Within BEEF-vdW, the (001) surface of Fe3Co2 in I4/mmm (21.1 Å film) is found to have a work function of 4.18 eV.